DFT results

BEEF-vdW run on Mg₃As₂ (P-4m2, tetragonal) finished: formation energy = -0.6 eV/atom; vs expt.: Mg3As2 (phase not stated): formation enthalpy = -371.5 kJ/mol (298 K)
r2SCANh run on Li₆SbAs (I4₁/amd, tetragonal) finished: formation energy = -0.8 eV/atom
DFT-PBEsol run on Os₂PdO₆ (P4₂/mnm, tetragonal) finished: formation energy = -0.9 eV/atom
DFT-r2SCAN run on VRb₃O₄ (Pmn2₁, orthorhombic) finished: formation energy = -2.3 eV/atom
r2SCAN+rVV10 run on Rb₂ZrB₂O₆ (R-3m, rhombohedral) finished: formation energy = -2.9 eV/atom
r2SCAN+rVV10 run on ZnCa (Pnma, orthorhombic) finished: formation energy = -0.2 eV/atom
r2SCAN+rVV10 run on V₂LiO₂F (I4/mmm, tetragonal) finished: formation energy = -2.5 eV/atom
r2SCAN+U run on CoNaK₂F₆ (Fm-3m, cubic), NM calculation finished: formation energy = -2.8 eV/atom
r2SCAN+rVV10 run on Ni₂BiNaO₆ (P312, trigonal) finished: formation energy = -1.1 eV/atom
DFT-PBE run on AgF₃ (R-3c, rhombohedral) finished: formation energy = -1.0 eV/atom
DFT-r2SCAN run on Cu₃K₈O₈ (P-1, triclinic) finished: formation energy = -1.2 eV/atom
DFT-r2SCAN run on Fe2ReAl (P4/mmm) finished: formation energy = -0.1 eV/atom
r2SCAN+rVV10 run on Mn₄Sr₂SbP₃ (P4mm, tetragonal) finished: formation energy = -0.9 eV/atom
DFT-HSE06 run on AuLaO₂ (R-3m, rhombohedral) finished: formation energy = -2.3 eV/atom
DFT-PBE run on GaRh₃ (I4/mmm, tetragonal) finished: formation energy = -0.3 eV/atom
DFT-r2SCAN run on Ni₁₂NaB₆ (R-3m, rhombohedral) finished: formation energy = -0.3 eV/atom
r2SCAN+rVV10 run on LiNbN2 (Cm) finished: formation energy = -1.1 eV/atom
r2SCAN+rVV10 run on BaPb(BO3)2 (R-3) finished: formation energy = -2.4 eV/atom
DFT-r2SCAN run on MgZrPt2 (P4/mmm) finished: formation energy = -1.0 eV/atom
DFT-r2SCAN run on SnPtCe (P6₃mc, hexagonal) finished: formation energy = -1.0 eV/atom
DFT-r2SCAN run on LaGaB₂O₆ (R-3c, rhombohedral) finished: formation energy = -2.8 eV/atom
DFT-PBE run on Sn₂La (P6/mmm, hexagonal) finished: formation energy = -0.5 eV/atom
DFT-PBE run on Lu3Ir2Ge3 (Cmcm) finished: formation energy = -0.9 eV/atom
DFT-PBE run on MgSm₂O₂Se₂ (P4₂/nmc, tetragonal) finished: formation energy = -2.5 eV/atom
r2SCANh run on ScBiSr₂O₆ (P2₁/c, monoclinic) finished: formation energy = -2.7 eV/atom
DFT-r2SCAN run on Be₁₅Re₂Gd₂ (R-3m, rhombohedral) finished: formation energy = -0.1 eV/atom
r2SCAN+rVV10 run on ZrIn₂I₆ (P2₁/c, monoclinic) finished: formation energy = -0.8 eV/atom
r2SCAN+U run on FeVO₄H₂ (Fdd2, orthorhombic) finished: formation energy = -1.7 eV/atom
r2SCAN+rVV10 run on Zn₄KSb₃ (P4/mmm, tetragonal) finished: formation energy = -0.2 eV/atom
DFT-PBE run on Rb₂BrCl (R-3m, rhombohedral) finished: formation energy = -1.9 eV/atom
DFT-r2SCAN run on InBa₂BSe₅ (Pmc2₁, orthorhombic) finished: formation energy = -1.4 eV/atom
DFT-r2SCAN run on Pt₂Co₂Mn (C2/m, monoclinic) finished: formation energy = -0.2 eV/atom